Computed values

Rb2GdF5 in Pnma by DFT-r2SCAN → average Bader charge of Rb 0.90 e, average Bader charge of Gd 2.32 e, average Bader charge of F -0.83 e